First-principles data

| crystal | system | method | remark | minimum harmonic wavenumber among the band's modes [cm-1] | highest harmonic frequency in the band [cm-1] | ω_harm for an E-field along the surface normal [cm-1] | ω_harm (E ∥ surface) [cm-1] |
|---|---|---|---|---|---|---|---|
| β-Si3N4(0001) with 6.0 NH2 and 6.0 NH per nm² | band of the antisymmetric Hf-N stretch of NH2 bonded to Hf (2 modes per cell) at the reacting site after the step N-HfCl(NH2)2* + NH3 → N-Hf(NH2)3* + HCl (earlier: HfCl4 binds at N-H and loses Cl as HCl, then NH3 replaces the grafted group's Cl with NH2, releasing HCl (twice)), 1.5 nm² cell | r2SCAN+rVV10 | such values missed their lab check in r2SCAN+rVV10; the product may have lower forms; less sure, as it couples to atoms that were held | 496 | 522 | 496 | 518 |